DFT results

At the PBE+D3 level, InAlS3 in Cm shows a directionally averaged hole effective mass (harmonic mean) of 0.743 mₑ.

At the PBE level, ZrTi3N4 in C2/m shows a density of electronic states g(E) within roughly 0.2 eV on either side of the Fermi level of 0.405 states/eV per atom.

At the PBE+D3(BJ) level, a two-dimensional (2D) nanosheet of WMoSe3Te in C2/m (number of layers: 1) (remark: doubtful) shows an electron affinity of 3.9 eV.

At the AM05 level, a Ge-for-In substitution (Ge(In)) in CuPt-ordered InAlP2 in R3m (sublattice concentration 1/7) (remark: doubtful: it includes the strain energy of another functional's geometry) shows a substitution energy E_sub of 1.0 eV.

At the PBE+D3(BJ) level, a two-dimensional (2D) nanosheet of monoclinic GaTe (3 monolayers) shows a mean distance to the closest neighbouring atom of 2.560 Å, a thickness excluding van der Waals radii of 20.14 Å and a mean interlayer d-spacing of 7.333 Å.

At the PBEsol level, a (10-10) slab of O1-LiTiS2 (film 5.9 angstroms in thickness) shows a surface energy of 0.8 J/m².

At the r2SCAN level, the (001) surface of LaYO3 in C2/m (22.9 Å film) shows a surface energy of 0.8 J/m².

According to rev-vdW-DF2, a two-dimensional (2D) nanosheet of SnPS3 in R-3 (2 monolayers) has a directionally averaged hole effective mass (harmonic mean) of 0.522 mₑ.